Simulation summary

Task: estimate the r2SCAN+rVV10 result for Bi₃Te₂S₂ [C2/m, #12].
Answer: formation energy -0.20 eV/atom

Task: estimate the DFT-r2SCAN result for Ba2ZnSn [P21/m].
Answer: formation energy -0.54 eV/atom

Q: What does DFT-r2SCAN give for InVNbC [P-3m1, #164]?
A: The formation energy is -0.46 eV/atom.

Q: What does DFT-r2SCAN give for La5Mg [P4/mmm]?
A: The formation energy is -0.05 eV/atom.

Q: What does DFT-r2SCAN give for Ga₃PdLa₂ [P6₃/mmc, #194]?
A: The formation energy is -0.75 eV/atom.

Q: What does DFT-r2SCAN give for Al₂PtNiCo₂Mn₂ [P-4m2, #115]?
A: The formation energy is -0.60 eV/atom.

Q: What does r2SCAN+rVV10 give for CdAgK₂Cl₅ [Cmc2₁, #36]?
A: The formation energy is -1.65 eV/atom.

Task: estimate the DFT-r2SCAN result for VNi4Ir [C2/m].
Answer: formation energy -0.16 eV/atom

Q: What does DFT-r2SCAN give for UBiCaO₂ [I4mm, #107]?
A: The formation energy is -2.59 eV/atom.

Task: estimate the r2SCAN+rVV10 result for GaPbCl₃ [C2/m, #12].
Answer: formation energy -1.15 eV/atom

Task: estimate the r2SCAN+rVV10 result for SnKP [R3m, #160].
Answer: formation energy -0.46 eV/atom

Q: What does DFT-r2SCAN give for NbTaCu₃O₈ [P1, #1]?
A: The formation energy is -1.93 eV/atom.